Computed values

RhCo in R$\bar{3}$m was studied in DFT-PBE, where its DOS within ~0.2 eV of E$_{F}$ equals 1.407 states/eV per atom, its Fermi velocity averaged over the Fermi surface equals 3.657 10⁵ m/s, its spin polarization ratio near the Fermi energy equals -27.44 % and its highest spin moment of any atom equals 1.900 μB.
Within DFT-PBE, In2Ga2N3Sb in Amm2 is found to have a DOS within ~0.2 eV of E$_{F}$ of 0.190 states/eV per atom.